## amorphous Zr54Ca46
r2SCAN results
remark: a learned potential made the glass; the alloy has partly unmixed; not converged
Seebeck coefficient at room temperature: 0.9 μV/K